DFT results

Calculations on RuCl2(CO)3 adsorbed on the CH3-precovered Al-terminated RuAl(100) surface (5.6 CH3/nm²) (cell cross-section 1.07 nm^2) with r2SCAN+rVV10//rev-vdW-DF2 (remark: the same calculation in rev-vdW-DF2 missed its lab check on clean surfaces; the layer rearranges into a higher form than its reference, and a lower one may exist) yield a binding energy to the surface (negative if bound) of -2.97 eV. Calculations on AlH3(N(CH3)3) adsorbed on Al/Sc-terminated Al3Sc(111) precovered with 2.5 Me-amd per nm² (2.03 nm² cell, Me-amd: N,N'-dimethylacetamidinate) with rev-vdW-DF2 (remark: this method missed its lab check on clean surfaces; the layer rearranges into a higher form than its reference, and a lower one may exist; it may split as it lands) yield a binding energy to the surface (negative if bound) of -1.09 eV. Calculations on pyridine adsorbed on β-Si3N4(0001) with 6.0 Si-H and 6.0 NH per nm² (molecular adsorption, coverage 0.67 nm⁻²) with ωB97M-V//r2SCAN+rVV10 (remark: not checked against measurements) yield a ΔE_ads (negative means binding) of -0.55 eV. Calculations on AlCl on AlCl-precovered Rh(111) (precoverage 9.9 nm⁻²) (cell cross-section 1.01 nm^2) with optB88-vdW//rev-vdW-DF2 (remark: the same calculation in rev-vdW-DF2 missed its lab check on clean surfaces; the layer rearranges into a higher form than its reference, and a lower one may exist) yield a binding energy to the surface (negative if bound) of -0.98 eV and a coverage-induced change in adsorption energy from the clean surface (positive if weaker) of 2.31 eV. With RPBE//rev-vdW-DF2, we obtain for SiH4 adsorbed on Co/Si-terminated CoSi(100) precovered with 1.9 (Cp) per nm² (1.56 nm² cell) (remark: the same calculation in rev-vdW-DF2 missed its lab check on clean surfaces) a binding energy to the surface (negative if bound) of -0.59 eV. With RPBE//rev-vdW-DF2, we obtain for SiH2I2 adsorbed on the Si-terminated NiSi2(111) surface pre-covered by 7.8 Cl nm⁻² (cell cross-section 1.15 nm^2) (remark: the same calculation in rev-vdW-DF2 missed its lab check on clean surfaces) a binding energy to the surface (negative if bound) of 0.16 eV and a coverage-induced change in adsorption energy from the clean surface (positive if weaker) of -0.09 eV. Calculations on CO2 on the Ge(100)-(2×1):H surface, one H on every dimer atom (molecular adsorption, coverage 0.78 nm⁻²) with HSE06-D3//r2SCAN+rVV10 (remark: not checked against measurements) yield a ΔE_ads (negative means binding) of -0.20 eV. With r2SCAN+rVV10//rev-vdW-DF2, we obtain for Si2H6_ad on the Si termination of tetragonal MoSi2(112) already bearing Br adatoms at an areal density of 6.5 nm⁻² (cell cross-section 1.24 nm^2) (remark: the same calculation in rev-vdW-DF2 missed its lab check on clean surfaces; the surface itself rearranges; the layer has a lower arrangement that the search missed) a binding energy to the surface (negative if bound) of -0.37 eV and a coverage-induced change in adsorption energy from the clean surface (positive if weaker) of 0.01 eV. Calculations on Al(N(CH3)2)2I adsorbed on Al/Cu-terminated η2-CuAl(001) (axes b < c < a) with r2SCAN+rVV10//rev-vdW-DF2 (remark: the same calculation in rev-vdW-DF2 missed its lab check) yield a binding energy to the surface (negative if bound) of -3.40 eV and an energy of formation from Al(s), CH4(g), NH3(g), HI(g) and H2(g) of -0.66 eV. Calculations on SiH2I2 adsorbed on Si-terminated tetragonal WSi2(112) precovered with 4.8 CH3 per nm² (cell cross-section 1.24 nm^2) with optB88-vdW//rev-vdW-DF2 (remark: the same calculation in rev-vdW-DF2 missed its lab check on clean surfaces) yield a binding energy to the surface (negative if bound) of -0.45 eV and a coverage-induced change in adsorption energy from the clean surface (positive if weaker) of 0.25 eV. Calculations on H2 adsorbed on Ru/Si-terminated CsCl-type RuSi(110) precovered with 14.4 H per nm² (0.97 nm² cell) with optB88-vdW//rev-vdW-DF2 (remark: the same calculation in rev-vdW-DF2 missed its lab check on clean surfaces) yield a binding energy to the surface (negative if bound) of -0.08 eV. With RPBE//rev-vdW-DF2, we obtain for SiH3Cl adsorbed on silicon-terminated PtSi(011) (lattice axes b < a < c) with a precoverage of 6.3 Cl per nm² (cell cross-section 1.58 nm^2) (remark: the same calculation in rev-vdW-DF2 missed its lab check on clean surfaces) a binding energy to the surface (negative if bound) of 0.27 eV and a coverage-induced change in adsorption energy from the clean surface (positive if weaker) of 0.08 eV. Calculations on Al(C2H5)3 adsorbed at Al/Ni-terminated NiAl(110) with 0.6 nm⁻² of pre-adsorbed iPr-amd (1.64 nm² cell, iPr-amd: N,N'-diisopropylacetamidinate) with RPBE//rev-vdW-DF2 (remark: the same calculation in rev-vdW-DF2 missed its lab check on clean surfaces) yield a binding energy to the surface (negative if bound) of 0.23 eV. With rev-vdW-DF2, we obtain for SiH2I2 adsorbed on the Si-terminated NbSi2(10-12) surface pre-covered by 16.3 F nm⁻² (cell cross-section 1.53 nm^2) (remark: this method missed its lab check on clean surfaces; the surface itself rearranges; it may split as it lands; the layer has a lower arrangement that the search missed; may include a further rebuilding of the surface) a binding energy to the surface (negative if bound) of -0.40 eV. Calculations on octafluorocyclobutane adsorbed on bare Ta(110) (coverage 0.81 per nm², intact) with vdW-DF2 (remark: the same calculation in r2SCAN+rVV10 missed its lab check) yield a ΔE_ads (negative means binding) of -0.30 eV. Calculations on N2 on aminated m-HfO2(001) with 3.8 nm⁻² of bridging NH2 and 3.8 nm⁻² of bridging OH (molecular adsorption, coverage 0.95 nm⁻²) with ωB97M-V//r2SCAN+rVV10 (remark: not checked against measurements; the surface is metastable, as it has a lower form) yield a ΔE_ads (negative means binding) of -0.23 eV. With rev-vdW-DF2, we obtain for Ir(C5H7O2)3 adsorbed on O-modified Ir(211) (5.5 O adatoms per nm²) (1.82 nm² cell, acac: acetylacetonate) (remark: this method missed its lab check on clean surfaces; the layer rearranges into a higher form than its reference, and a lower one may exist; the search may have missed a lower arrangement of the layer) a binding energy to the surface (negative if bound) of -2.08 eV and a coverage-induced change in adsorption energy from the clean surface (positive if weaker) of 1.15 eV. With RPBE-D3//r2SCAN+rVV10, we obtain for SF6 on bare wurtzite-structured ZnO(10-10) (molecular adsorption, coverage 0.75 nm⁻²) (remark: not checked against measurements) a ΔE_ads (negative means binding) of -0.22 eV. Calculations on H2O adsorbed on Mo(321) precovered with 3.6 N(CH3)2 per nm² (1.11 nm² cell) with r2SCAN+rVV10//rev-vdW-DF2 (remark: the same calculation in rev-vdW-DF2 missed its lab check on clean surfaces) yield a binding energy to the surface (negative if bound) of -0.63 eV and a coverage-induced change in adsorption energy from the clean surface (positive if weaker) of 0.35 eV. Calculations on BF3 on fluorinated bixbyite Y2O3(111) (3.1 bridging F/nm²) (molecular adsorption, coverage 0.52 nm⁻²) with rev-vdW-DF2//r2SCAN+rVV10 (remark: not checked against measurements) yield a ΔE_ads (negative means binding) of -2.47 eV. Calculations on adsorbed SiH2Cl2 on bare Cu(110) (molecular adsorption, coverage 0.93 nm⁻²) with vdW-DF2 (remark: the same calculation in r2SCAN+rVV10 missed its lab check; at best metastable, as a reacted form is lower in r2SCAN+rVV10) yield a ΔE_ads (negative means binding) of 0.47 eV. With rev-vdW-DF2//r2SCAN+rVV10, we obtain for GeH4 adsorbed on the clean GaAs(110) surface (molecular adsorption, coverage 0.74 nm⁻²) (remark: the same calculation in r2SCAN+rVV10 missed its lab check) a ΔE_ads (negative means binding) of -0.29 eV. Calculations on hydroxylated MgO(111) carrying 13.1 bridging OH per square nanometre, with adsorbed PH3 (molecular adsorption, coverage 1.09 nm⁻²) with HSE06-D3//r2SCAN+rVV10 (remark: not checked against measurements) yield a ΔE_ads (negative means binding) of -0.29 eV. Calculations on WF6 adsorbed on AlN(10-10), with one OH on each top Al and one H on each top N (coverage 1.08 per nm², intact) with RPBE-D3//r2SCAN+rVV10 (remark: not checked against measurements; partly dissociated, with a bond stretched by over 18%; the surface is metastable, as it has a lower form; at best metastable, as a reacted form is lower in r2SCAN+rVV10; a bond of the surface opens) yield a ΔE_ads (negative means binding) of -0.65 eV.